[rev-vdW-DF2] InSeF (C2/m, monoclinic) (remark: without LO-TO splitting): highest optical phonon frequency at Γ = 356 cm^-1
[LDA] Cu2Pt3Ba (P6/mmm, hexagonal) (remark: without LO-TO splitting): highest optical phonon frequency at Γ = 262 cm^-1
[MACE-MPA-0 (machine-learned potential)] IrCoLa (Imma, orthorhombic), under 10 GPa pressure (remark: without LO-TO splitting): highest optical phonon frequency at Γ = 221 cm^-1
[PBEsol] AlFe14Si (Cmmm, orthorhombic) (remark: without LO-TO splitting): highest optical phonon frequency at Γ = 420 cm^-1
[CHGNet 0.3.0 (machine-learned potential)] lead manganese tungstate (Fm-3m, cubic) (remark: without LO-TO splitting): highest optical phonon frequency at Γ = 810 cm^-1
[MACE-MPA-0 (machine-learned potential)] Hf7SiC2N2 (Pmm2, orthorhombic) (remark: without LO-TO splitting): highest optical phonon frequency at Γ = 504 cm^-1
[PET-OMat-S (machine-learned potential)] Al4AgMn3 (Pmmm, orthorhombic) (remark: without LO-TO splitting): highest optical phonon frequency at Γ = 340 cm^-1
[SevenNet-0 (machine-learned potential)] Fe4LaCaSi4 (P4/mmm, tetragonal) (remark: without LO-TO splitting): highest optical phonon frequency at Γ = 427 cm^-1
[PET-MAD-S 1.6 (machine-learned potential)] AlHgCsP2 (C2/m, monoclinic) (remark: without LO-TO splitting): highest optical phonon frequency at Γ = 447 cm^-1
[PBEsol] HfZrTi2Ni2Ru2 (P-4m2) (remark: without LO-TO splitting): highest optical phonon frequency at Γ = 275 cm^-1
[SevenNet-0 (machine-learned potential)] ZnHg4Se2Te3 (R3m, rhombohedral) (remark: without LO-TO splitting): highest optical phonon frequency at Γ = 162 cm^-1
[PET-OMat-S (machine-learned potential)] SrSiTaVO8 (P3, trigonal) (remark: without LO-TO splitting): highest optical phonon frequency at Γ = 1037 cm^-1